Simulation summary

A sheet of LiCN4H2O (space group P-1) (2 layers) was studied in rVV10, where its calculated smallest direct gap equals 4.296 eV.
Within HSE12, a (11-20)-oriented slab of Ga4N3P (≈8-Å-thick layer with the outermost P substituted by As, indices in the ordered crystal's lattice basis) is found to have a calculated smallest direct gap of 1.533 eV.
Within HSE06 hybrid DFT, a (100) slab of NaBeP (space group No. 129) (t_film = 5.6 Å) is found to have a calculated smallest direct gap of 1.450 eV.
Within HSE12, CoAsO4 (space group No. 74) is found to have a calculated smallest direct gap of 5.352 eV.